DFT results

## CsTe in Pbam
LAK results
remark: doubtful: it includes the strain energy of another functional's geometry
formation energy from the elements: -1.1 eV/atom